First-principles data

trigonal InGa₂As₃ (P3m1), neutral antisite Ga on the As sublattice (site 3 of 6), 36-atom host supercell by PBE+D3 (remark: doubtful: the moment doesn't fit the electron count, so bands are partly filled on this k-mesh) -> cell spin magnetic moment 1.52 μ_B, maximum local spin moment 0.285 μ_B
PbTiTe3 (R3m) by DFT (LDA) -> theoretical electronic band gap 0.0 eV
monoclinic Si₁₃C₃ (Pm), neutral interstitial Si, 32-atom host supercell by DFT-PBE -> largest host-atom relaxation distance 0.397 Å
VCr₂SeSTe₄, neutral antisite vanadium on the Cr sublattice (6-fold site) in a sheet, 27 atoms per supercell, pure elements as reference by MACE-MPA-0 (machine-learned potential) (remark: not the ground state) -> defect formation enthalpy ΔH_f -0.6 eV
trigonal CdZn₂O₃ (P31m) by DFT-PBEsol -> density 6.100 g/cm³, average nearest-neighbor distance 2.000 Å, a 5.801 Å, lattice parameter c 5.441 Å, average distance between Cd and its 4 nearest neighbours 2.175 Å
In2Ga2S3Se (Pm) by DFT-PBE -> m_h* (harmonic average over directions) 0.548 mₑ
SiTe2, sheet by vdW-DF-C09 (remark: doubtful) -> DOS near E_F (about ±0.4 eV) 0.468 states/eV per atom
ScIn2GaO6 (R3), Sn substituting for Ga, 1 in 4 by DFT-PBE -> a 5.425 Å, lattice parameter c 14.52 Å, average distance from the dopant site to its 6 nearest neighbors 2.124 Å, ΔV/V (per-atom volumes) 2.539 %